DFT results

r²SCAN predicts that SrCu₂GeS₄ (space group P3₂21, #154) has a bulk over shear modulus of 1.96, a longitudinal sound speed of 5.10 km/s, a transverse sound speed of 2.81 km/s, a mean sound speed of 3.13 km/s, a Debye temperature of 340 K and a minimum lattice thermal conductivity of 0.79 W/(m K).
r²SCAN predicts that Na2SeF6 (space group P-31m) has an energy above hull of 51 meV/atom, a cohesive energy of 3.40 eV/atom and a density of 3.31 g/cm³.
r²SCAN gives NbCo (space group Pnma, #62) a reflectance (450 nm) of 59 %, a reflectance (550 nm) of 59 %, a reflectance (633 nm) of 62 % and a reflectance (650 nm) of 61 %.
r²SCAN predicts that LaYMg₁₄ (space group Amm2, #38) has a mean Bader charge (La) of -0.02 e, a mean Bader charge (Y) of 0.70 e and a mean Bader charge (Mg) of -0.05 e.
r²SCAN gives LaY₂SnN (space group P4/mmm, #123) an interband ε2 (3 eV) of 13 and an interband ε2 (5 eV) of 8.0.
r²SCAN predicts that Na2S5 (space group Pnma) has a gap slope with pressure of -23.6 meV/GPa, a computed gap slope with log volume of 0.46 eV, a computed least direct gap slope with log volume of 0.41 eV and a hydrostatic bulk modulus of 19.7 GPa.
r²SCAN predicts that Sr2MgAg4Sn3 (space group P-4m2) has an electrons per atom (filled shells, Ag 4d) of 9.8, a band centre from the Fermi level (filled shells, Ag 4d) of -5.16 eV, an electrons per atom (filled shells, Sn 5s) of 1.7, a band centre from the Fermi level (filled shells, Sn 5s) of -7.41 eV, an electrons per atom (filled shells, Sn 5p) of 3.6 and a band centre from the Fermi level (filled shells, Sn 5p) of -2.24 eV.
When CsPbPSe4 (Pnma) is measured, the density is 5.226 g/cm³ (orthorhombic, calculated from the cell, X-ray). r2SCAN+rVV10 predicts that CsPbPSe4 (space group Pnma) has an energy above hull of 0.0 meV/atom, a cohesive energy of 3.31 eV/atom, a density of 5.24 g/cm³ and a formation energy with spin-orbit coupling of -0.668 eV/atom.